First-principles data

compound, symmetry, case, functional, remark, result
AlAu, #11, "averaged over orientations, single crystal with fully diffuse surfaces", r2SCAN with spin–orbit coupling + a Boltzmann size-effect model, not checked against measurements; its bulk resistivity comes from a calculation that missed its lab check, electrical resistivity at T = 295 K for a square cross-section interconnect line with 5 nm width 48.0 μΩ-cm; electrical resistivity at T = 295 K for a square cross-section interconnect line with 10 nm width 31.6 μΩ-cm; electrical resistivity at T = 295 K for a square cross-section interconnect line with 20 nm width 23.3 μΩ-cm; electrical resistivity at T = 295 K for a square cross-section interconnect line with 50 nm width 18.5 μΩ-cm
Nb2B3, #63, "(010) top surface, current in that plane and perpendicular to [001], single crystal with fully diffuse surfaces", r2SCAN + a Boltzmann size-effect model, not checked against measurements; its bulk resistivity comes from a calculation that missed its lab check, electrical resistivity at T = 295 K for a square cross-section interconnect line with 5 nm width 37.4 μΩ-cm; electrical resistivity at T = 295 K for a square cross-section interconnect line with 10 nm width 24.2 μΩ-cm; electrical resistivity at T = 295 K for a square cross-section interconnect line with 20 nm width 17.6 μΩ-cm
AlRhLi2, #216, "(001) top surface, current along [110], single crystal with fully diffuse surfaces", r2SCAN + a Boltzmann size-effect model, not checked against measurements; its bulk resistivity comes from a calculation that missed its lab check, electrical resistivity at T = 295 K for a square cross-section interconnect line with 5 nm width 25.0 μΩ-cm; electrical resistivity at T = 295 K for a square cross-section interconnect line with 10 nm width 16.2 μΩ-cm; electrical resistivity at T = 295 K for a square cross-section interconnect line with 20 nm width 11.6 μΩ-cm
B2 AgMg, -, "averaged over orientations, single crystal with fully diffuse surfaces", RPBE + a Boltzmann size-effect model, not checked against measurements; its bulk resistivity comes from a calculation that missed its lab check, electrical resistivity at T = 295 K for a square cross-section interconnect line with 5 nm width 22.6 μΩ-cm; electrical resistivity at T = 295 K for a square cross-section interconnect line with 10 nm width 13.3 μΩ-cm; electrical resistivity at T = 295 K for a square cross-section interconnect line with 20 nm width 8.55 μΩ-cm; electrical resistivity at T = 295 K for a square cross-section interconnect line with 50 nm width 5.68 μΩ-cm
hcp zinc, -, "(0001) top surface, current in that plane and perpendicular to [11-20], single crystal with fully diffuse surfaces", r2SCAN + a Boltzmann size-effect model, not checked against measurements, electrical resistivity at T = 295 K for a square cross-section interconnect line with 5 nm width 29.8 μΩ-cm; electrical resistivity at T = 295 K for a square cross-section interconnect line with 10 nm width 17.9 μΩ-cm; electrical resistivity at T = 295 K for a square cross-section interconnect line with 20 nm width 12.0 μΩ-cm
Cu3Mg2Si, #194, "(0001) top surface, current along [11-20], single crystal with fully diffuse surfaces", r2SCAN + a Boltzmann size-effect model, not checked against measurements; its bulk resistivity comes from a calculation that missed its lab check, electrical resistivity at T = 295 K for a square cross-section interconnect line with 5 nm width 33.7 μΩ-cm; electrical resistivity at T = 295 K for a square cross-section interconnect line with 10 nm width 23.3 μΩ-cm; electrical resistivity at T = 295 K for a square cross-section interconnect line with 20 nm width 17.2 μΩ-cm
L12 Al3Zr, Pm-3m, "(001) top surface, current along [100], single crystal with fully diffuse surfaces", r2SCAN + a Boltzmann size-effect model, not checked against measurements; its bulk resistivity comes from a calculation that missed its lab check, electrical resistivity at T = 295 K for a square cross-section interconnect line with 5 nm width 29.1 μΩ-cm; electrical resistivity at T = 295 K for a square cross-section interconnect line with 10 nm width 19.4 μΩ-cm; electrical resistivity at T = 295 K for a square cross-section interconnect line with 20 nm width 14.4 μΩ-cm
LiNi2Si, Fm-3m, "(111) top surface, current in that plane and perpendicular to [10-1], single crystal with fully diffuse surfaces", r2SCAN + a Boltzmann size-effect model, not checked against measurements; its bulk resistivity comes from a calculation that missed its lab check, electrical resistivity at T = 295 K for a square cross-section interconnect line with 5 nm width 19.3 μΩ-cm; electrical resistivity at T = 295 K for a square cross-section interconnect line with 10 nm width 13.0 μΩ-cm; electrical resistivity at T = 295 K for a square cross-section interconnect line with 20 nm width 9.69 μΩ-cm